Simulation summary

Crystal	Method	Remark	Shortest bond from adsorbate Ta to surface N [Å]	Shortest bond from adsorbate Ta to surface Ta [Å]	Shortest bond from adsorbate Cl to surface Ta [Å]	Shortest bond from adsorbate N to surface Ta [Å]	Longest Ta-Cl bond length within the adsorbate [Å]	Cl-H bond length within the adsorbate [Å]
Ta(HCl)NCl on N-terminated ε-TaN(101̄1)	rev-vdW-DF2	some starts fell apart, so it may be short-lived	2.00	2.68	2.64	2.08	2.66	1.31